Simulation summary

compound; symmetry; case; expt.; functional; remark; result
As₄Se₂S₃; C2/c; -; -; r2SCAN+D3(BJ); -; "shortest Se–X distance (X in the first shell) 2.361 Å; d_max from Se to its first coordination shell 2.465 Å"
Y₃Au₂Ag₃; P6̄2m; +3% strain applied along the [112̄0] axis; -; DFT (r2SCAN); -; "density of states within about 0.2 eV of the Fermi energy 0.542 states/eV per atom; E(ε) − E(0) 4.921 meV/atom; uniaxial stress (+ tensile, − compressive) 2.294 GPa"
3R-NbS₂; R3m; -; -; optPBE-vdW; -; average volume per atom 20.3 A^3/atom
In₂GaAl₂N₅; I4̄m2; -; -; DFT-PBEsol; -; average volume per atom 12.5 A^3/atom
h-WO₃; P6/mmm; [11̄00], [0001] shear strain component = +2.25%; WO3 (hexagonal, P6/mmm): optical gap = 3.17 eV (nanostructure, hydrothermal nanosheet film grown with 20% ethanol, UV-Vis Tauc plot); hybrid DFT (HSE06); -; calculated E_g 1.71 eV
TiCu₃; Pm3̄m; -; -; DFT (LDA); -; "density of states within about 0.2 eV of the Fermi energy 1.608 states/eV per atom; average Fermi velocity 2.036 10⁵ m/s; highest spin magnetic moment among all atomic sites 0.000 Bohr magnetons"
TiPt₃Ag₂; Cmmm; -; -; r2SCAN+SOC; -; density of states within about 0.2 eV of the Fermi energy 0.419 states/eV per atom
CoRhF6; R-3; -; -; optPBE-vdW; -; magnetization M 0.50 μB per atom
NbMoSe4; Cmm2; -; -; rev-vdW-DF2; -; average volume per atom 21.1 A^3/atom
Re₃HfS₄Te₄; R3m; -; -; DFT-PBEsol; -; formation energy -0.56 eV/atom
ZrSnSe₂S₂; P4̄; ε_biax = +2.4% in the (110) plane, all other strains zero; -; HSE06@PBE; -; calculated E_g 2.04 eV
Ba₂HgSe₂F₂; P4̄m2; -; -; DFT-PBEsol; doubtful; "mean electronic dielectric constant ε_∞ 5.882; direction-averaged n(0) 2.425"
Pb₂GeTe₄; P2₁/m; -; -; PET-OMat-S (machine-learned potential); -; average volume per atom 34.8 A^3/atom
LiAgPb2S3; Cm; on the lattice of NaLiPb2S3; -; DFT-PBEsol; -; "average nearest-neighbor distance 2.588 Å; average distance from the Ag site to its 4 nearest neighbors 2.595 Å"
Au₂AgSb; P4/mmm; -; -; DFT-PBEsol; -; lowest zone-centre optic mode frequency (negative when imaginary) 53.32 1/cm
BaTiS4; C2/c; +2% biaxial strain in the (100) plane; -; DFT (r2SCAN); doubtful; reciprocal of the direction-averaged inverse hole effective mass 1.144 m₀